Simulation summary

atomic F adsorbed on Si-terminated tetragonal MoSi2(112)
functional: rev-vdW-DF2
remark: this method missed its lab check on binding energies
adsorption Gibbs free energy ΔG$_{ads}$(T, p) at T = 200 °C and p = 10 Pa, harmonic approximation: -4.59 eV
adsorption Gibbs free energy ΔG$_{ads}$(T, p) at T = 300 °C and p = 10 Pa, harmonic approximation: -4.38 eV
adsorption Gibbs free energy ΔG$_{ads}$(T, p) at T = 400 °C and p = 10 Pa, harmonic approximation: -4.18 eV

Si-terminated HfSi(210) slab with C$_2$H$_6$ adsorbed (bulk axes b < c < a)
functional: r2SCAN+rVV10//rev-vdW-DF2
remark: the same calculation in rev-vdW-DF2 missed its lab check on binding energies
adsorption Gibbs free energy ΔG$_{ads}$(T, p) at T = 200 °C and p = 10 Pa, harmonic approximation: 0.57 eV
adsorption Gibbs free energy ΔG$_{ads}$(T, p) at T = 300 °C and p = 10 Pa, harmonic approximation: 0.78 eV
adsorption Gibbs free energy ΔG$_{ads}$(T, p) at T = 400 °C and p = 10 Pa, harmonic approximation: 0.98 eV

CH$_3$CN adsorbed on the Al/Ni-terminated NiAl(110) surface
functional: r2SCAN+rVV10//rev-vdW-DF2
remark: the same calculation in rev-vdW-DF2 missed its lab check on binding energies
adsorption Gibbs free energy ΔG$_{ads}$(T, p) at T = 200 °C and p = 10 Pa, harmonic approximation: -0.14 eV
adsorption Gibbs free energy ΔG$_{ads}$(T, p) at T = 300 °C and p = 10 Pa, harmonic approximation: 0.11 eV
adsorption Gibbs free energy ΔG$_{ads}$(T, p) at T = 400 °C and p = 10 Pa, harmonic approximation: 0.36 eV

H2 adsorbed on Ru(0001)
functional: optB88-vdW//rev-vdW-DF2
remark: the same calculation in rev-vdW-DF2 missed its lab check on binding energies
adsorption Gibbs free energy ΔG$_{ads}$(T, p) at T = 200 °C and p = 10 Pa, harmonic approximation: 0.48 eV
adsorption Gibbs free energy ΔG$_{ads}$(T, p) at T = 300 °C and p = 10 Pa, harmonic approximation: 0.67 eV
adsorption Gibbs free energy ΔG$_{ads}$(T, p) at T = 400 °C and p = 10 Pa, harmonic approximation: 0.86 eV

cyclo[C(CH$_2$)CHCHCHCH](ads) on Ir(211)
functional: rev-vdW-DF2
remark: this method missed its lab check on binding energies
adsorption Gibbs free energy ΔG$_{ads}$(T, p) at T = 200 °C and p = 10 Pa, harmonic approximation: -2.59 eV
adsorption Gibbs free energy ΔG$_{ads}$(T, p) at T = 300 °C and p = 10 Pa, harmonic approximation: -2.30 eV
adsorption Gibbs free energy ΔG$_{ads}$(T, p) at T = 400 °C and p = 10 Pa, harmonic approximation: -2.00 eV

CH3CH2CH3 adsorbed on Al/Sc-terminated Al3Sc(111)
functional: r2SCAN+rVV10//rev-vdW-DF2
remark: the same calculation in rev-vdW-DF2 missed its lab check on binding energies
adsorption Gibbs free energy ΔG$_{ads}$(T, p) at T = 200 °C and p = 10 Pa, harmonic approximation: 0.69 eV
adsorption Gibbs free energy ΔG$_{ads}$(T, p) at T = 300 °C and p = 10 Pa, harmonic approximation: 0.91 eV
adsorption Gibbs free energy ΔG$_{ads}$(T, p) at T = 400 °C and p = 10 Pa, harmonic approximation: 1.12 eV

CO adsorbed on the Al/Rh-terminated RhAl(110) surface
functional: optB88-vdW//rev-vdW-DF2
remark: the same calculation in rev-vdW-DF2 missed its lab check on binding energies
adsorption Gibbs free energy ΔG$_{ads}$(T, p) at T = 200 °C and p = 10 Pa, harmonic approximation: -0.66 eV
adsorption Gibbs free energy ΔG$_{ads}$(T, p) at T = 300 °C and p = 10 Pa, harmonic approximation: -0.44 eV
adsorption Gibbs free energy ΔG$_{ads}$(T, p) at T = 400 °C and p = 10 Pa, harmonic approximation: -0.21 eV

CH$_3$C(CH$_2$)CH$_3$(ads) on Al$_3$Ti(110) with Al termination
functional: optB88-vdW//rev-vdW-DF2
remark: the same calculation in rev-vdW-DF2 missed its lab check on binding energies
adsorption Gibbs free energy ΔG$_{ads}$(T, p) at T = 200 °C and p = 10 Pa, harmonic approximation: 0.58 eV
adsorption Gibbs free energy ΔG$_{ads}$(T, p) at T = 300 °C and p = 10 Pa, harmonic approximation: 0.81 eV
adsorption Gibbs free energy ΔG$_{ads}$(T, p) at T = 400 °C and p = 10 Pa, harmonic approximation: 1.04 eV

SiHF$_3$ on the Si-terminated C49-TiSi$_2$(021) surface (a < c < b)
functional: rev-vdW-DF2
remark: this method missed its lab check on binding energies
adsorption Gibbs free energy ΔG$_{ads}$(T, p) at T = 200 °C and p = 10 Pa, harmonic approximation: 0.89 eV
adsorption Gibbs free energy ΔG$_{ads}$(T, p) at T = 300 °C and p = 10 Pa, harmonic approximation: 1.10 eV
adsorption Gibbs free energy ΔG$_{ads}$(T, p) at T = 400 °C and p = 10 Pa, harmonic approximation: 1.31 eV

RuF5 adsorbed at the Ru/Si-terminated (110) face of CsCl-type RuSi
functional: r2SCAN+rVV10//rev-vdW-DF2
remark: the same calculation in rev-vdW-DF2 missed its lab check on binding energies; some starts fell apart, so it may be short-lived
adsorption Gibbs free energy ΔG$_{ads}$(T, p) at T = 200 °C and p = 10 Pa, harmonic approximation: -3.32 eV
adsorption Gibbs free energy ΔG$_{ads}$(T, p) at T = 300 °C and p = 10 Pa, harmonic approximation: -3.08 eV
adsorption Gibbs free energy ΔG$_{ads}$(T, p) at T = 400 °C and p = 10 Pa, harmonic approximation: -2.84 eV

CH3CHCH2 adsorbed on Si-terminated Mo3Si(110)
functional: r2SCAN+rVV10//rev-vdW-DF2
remark: the same calculation in rev-vdW-DF2 missed its lab check on binding energies
adsorption Gibbs free energy ΔG$_{ads}$(T, p) at T = 200 °C and p = 10 Pa, harmonic approximation: 0.50 eV
adsorption Gibbs free energy ΔG$_{ads}$(T, p) at T = 300 °C and p = 10 Pa, harmonic approximation: 0.77 eV
adsorption Gibbs free energy ΔG$_{ads}$(T, p) at T = 400 °C and p = 10 Pa, harmonic approximation: 1.03 eV

SiH$_2$Cl$_2$ adsorbed on the Si/Ti-terminated Ti$_5$Si$_3$(0001) surface
functional: r2SCAN+rVV10//rev-vdW-DF2
remark: the same calculation in rev-vdW-DF2 missed its lab check on binding energies; run without spin, with rev-vdW-DF2's change with spin added; the program warned about an electronic state; some starts fell apart, so it may be short-lived
adsorption Gibbs free energy ΔG$_{ads}$(T, p) at T = 200 °C and p = 10 Pa, harmonic approximation: -1.53 eV
adsorption Gibbs free energy ΔG$_{ads}$(T, p) at T = 300 °C and p = 10 Pa, harmonic approximation: -1.26 eV
adsorption Gibbs free energy ΔG$_{ads}$(T, p) at T = 400 °C and p = 10 Pa, harmonic approximation: -1.00 eV